DFT results

- La3Y2ScTe6 (C2/m), neutral Sc-on-La antisite (site 1 of 2), 36-atom cell: LDA density of states within about 0.4 eV of the Fermi level 0.698 states/eV per atom
- AlBP2 (Pmn21), (100) face, film thickness 5.2 Å: r2SCAN+D3(BJ) ionization energy 5.71 eV
- Cu2InSeS2 (Cc), (010) face, film thickness 11.6 Å: GGA-PBEsol density of states within about 0.2 eV of the Fermi level 0.575 states/eV per atom
- VMo3 (Immm), (010) surface, 8.7 Å film: GGA-PBEsol work function 4.68 eV
- Ga2AsSb (P21), (100) face, film thickness 3.8 Å: GGA-PBEsol electron affinity 3.84 eV
- LiAgCl2 (P-4m2), neutral native Ag interstitial, 32-site supercell: r²SCAN net spin moment of the cell 1 μB, largest spin moment on one atom 0.128 μB
- K2CdO2 (Pbcn), (010) face, film thickness 12.3 Å: HISS computed smallest direct gap 2.753 eV
- LaCu2GaSn (P4/nmm): HSE (remark: doubtful) density of states within about 0.2 eV of the Fermi level 0.369 states/eV per atom
- beta-distrontium silicate, Rb substitutional on Sr (8-fold site), sublattice concentration 1/8: MACE-MPA-0 (machine-learned potential) substitution energy 4.25 eV
- Sr3CaRh8 (Cm), neutral Sr vacancy (next to 12 Rh and 4 Sr), 36-atom supercell, referenced to the pure elements: HSE (remark: doubtful: it includes the strain energy of another functional's geometry) formation energy 2.70 eV
- tetragonal cerium dicarbide, (110) face, film thickness 15.7 Å: r2SCAN+D4 (remark: doubtful: the average over energy may be far from the value at the Fermi level itself, and can even change the other way) density of states within about 0.2 eV of the Fermi level 1.613 states/eV per atom
- Fe3Co2PtNi6 (Pmm2), neutral Fe-on-Pt antisite, 48-site supercell: r²SCAN density of states within about 0.4 eV of the Fermi level 0.551 states/eV per atom, spin polarisation near the Fermi level -50.73 %, net spin moment of the cell 71.57 μB, largest spin moment on one atom 3.196 μB
- Pt2PdZn4 (I4/mmm): GGA-PBEsol density of states within about 0.4 eV of the Fermi level 0.282 states/eV per atom
- Si5C3 (P3m1), (11-20) face, film thickness 7.9 Å: r²SCAN density of states within about 0.2 eV of the Fermi level 0.216 states/eV per atom
- Mg6ZrSc7 (Amm2): PET-MAD-S 1.6 (machine-learned potential) formation energy -0.02 eV/atom
- CsCl-type ruthenium monosilicide (Pm-3m), Li substitutional on Ru, sublattice concentration 1/16: r²SCAN lattice constant a 2.910 Å, mean distance from the doped site to its 8 nearest neighbours 2.494 Å, change in volume per atom -0.301 %
- TiRh3 (Pm-3m), Bi substituting for Ti, 1 in 8: r²SCAN (remark: doubtful) substitution energy 2.86 eV
- Ni4Zn3Ge (I4/mmm), (100) face, film thickness 3.8 Å: LDA (remark: doubtful: it includes the strain energy of another functional's geometry) surface energy 2.28 J/m2
- BaRh2B2 (I4/mmm), (101) face, film thickness 7.3 Å: HSE (remark: doubtful) density of states within about 0.2 eV of the Fermi level 0.274 states/eV per atom
- PtAg3 (C2/m), (010) face, film thickness 7.1 Å: r²SCAN surface energy 1.25 J/m2
- Sc4Ru3Ga (R-3m), neutral Ru-on-Sc antisite (next to 1 Ga, 7 Ru and 6 Sc), 32-atom cell, from the pure elements: HSE (remark: doubtful: it includes the strain energy of another functional's geometry) formation energy 2.58 eV
- Cu2GeSSe2 (Cmc21): BLYP (remark: doubtful: the gap is so narrow that the bands may be inverted) mean electron effective mass 0.07 m_e
- LaNiRuGe2 (I-4m2), neutral Ge-on-Ru antisite, 25-site supercell: vdW-DF2 density of states within about 0.4 eV of the Fermi level 0.597 states/eV per atom
- InGaSb2 (I-42d), (110) surface, 8.9 Å film: WC ionization energy 4.49 eV